DFT results

monoclinic Pd$_2$Ni$_2$TiZr$_2$As$_4$ [Pm] was studied in HSE06 + spin-orbit coupling, where its conductivity-to-relaxation-time ratio (undoped, most conductive direction, 300 K) equals 26 ×10¹⁸ per Ω m s, its conductivity-to-relaxation-time ratio (undoped, most conductive direction, 600 K) equals 30 ×10¹⁸ per Ω m s, its conductivity-to-relaxation-time ratio (undoped, most conductive direction, 900 K) equals 36 ×10¹⁸ per Ω m s, its undoped electrical conductivity over relaxation time along the second principal axis at 300 K equals 20 ×10¹⁸ per Ω m s, its undoped electrical conductivity over relaxation time along the second principal axis at 600 K equals 23 ×10¹⁸ per Ω m s and its undoped electrical conductivity over relaxation time along the second principal axis at 900 K equals 26 ×10¹⁸ per Ω m s.

Conduction electrons in orthorhombic Sn$_2$Ba$_3$O$_7$ [Cmmm] was studied in HSE06 + spin-orbit coupling, where its Seebeck coefficient α for a doping density of 1e+18/cm³ at 300 K equals -351 uV/K, its Seebeck coefficient α for a doping density of 1e+19/cm³ at 300 K equals -166 uV/K and its Seebeck coefficient α for a doping density of 1e+20/cm³ at 300 K equals -47 uV/K.